Crystal, Symmetry, Case, Theory, Remark, Result
elemental silicon, -, "pair made of substitutional arsenic and substitutional zinc, charge 0, spin 1/2, about Cs symmetry, nucleus: Si with 4 Si at 2.35 to 2.36 Å, 3.81 Å from the atom with the most spin, mean of 2 alike, the lower in isotropic coupling's size of 2 such", HSE06 hybrid DFT, -, net spin on the atom (in its Voronoi cell) 0.016 electrons; net s spin on the atom (in its PAW sphere) 0.001 electrons; net p spin on the atom (in its PAW sphere) 0.007 electrons
m-hafnium(IV) oxide, -, "pair made of lanthanum substituting for hafnium and a vacant oxygen site, charge +2, spin 1/2, on the O site with 3 Hf at a mean 2.08 Å, about C1 symmetry, nucleus: Hf with 7 O at 2.06 to 2.18 Å, 4.34 Å from the atom with the most spin", HSE06 hybrid DFT, -, net spin on the atom (in its Voronoi cell) 0.001 electrons
beta-trisilicon tetranitride, -, "titanium substituting for silicon, charge -2, spin 1, about Cs symmetry, nucleus: Si with 4 N at 1.65 to 1.77 Å, 2.82 Å from the atom with the most spin", r2SCAN on HSE06 geometries, -, net spin on the atom (in its Voronoi cell) 0.027 electrons
4H-carborundum, -, "nitrogen in an interstitial position, 4H polytype, charge +2, spin 1/2, about Cs symmetry, nucleus: Si with 4 C at 1.84 to 1.90 Å, 2.67 Å from the atom with the most spin", HSE06 hybrid DFT, -, net spin on the atom (in its Voronoi cell) 0.056 electrons; net s spin on the atom (in its PAW sphere) 0.004 electrons; net p spin on the atom (in its PAW sphere) 0.036 electrons; net d spin on the atom (in its PAW sphere) 0.011 electrons
quartz (silicon(IV) oxide), P3_221, "pair made of a vacant silicon site and lithium in an interstitial position, charge -2, spin 1/2, about C1 symmetry, nucleus: Si with 4 O at 1.59 to 1.65 Å, 3.59 Å from the atom with the most spin", r2SCAN on HSE06 geometries, "HSE06, which gave the structure, may spread the hole too far", net spin on the atom (in its Voronoi cell) 0.010 electrons